Simulation summary

r2SCAN predicts that the rock-salt ScS(100) surface has a surface energy per unit area of 0.59 J/m².
r2SCAN gives the BaPd3In2(20-21) surface (space group #191) a work function φ of 3.39 eV.
the study of a molecule's splitting in DFT (r2SCAN, on a path from the gas that only a learned potential relaxed) predicts that the Zr5Sn3O(11-22) surface (space group #193) (remark: on (11−22)) has a r2SCAN activation energy for H2 dissociation from the gas phase of 0 eV.
RPBE predicts that the YFeSi(100) surface (space group #129) (slab: large) (remark: relaxed again to a c axis 8% shorter than its try's) has a RPBE ΔE_ads(*O) of -2.04 eV.
r2SCAN gives the ordered CuInSe1.5S0.5(101) surface (space group #5) a surface energy per unit area of 0.48 J/m².
r2SCAN predicts that the AlTaO4(11-1) surface (space group #13) has a surface energy per unit area of 1.17 J/m².
r2SCAN gives Rh2ZrGa (space group I4/mmm) a heat of formation of -0.94 eV per atom.
r2SCAN gives LaNi4Si (space group #65) an atomic volume of 14.1 A^3/atom.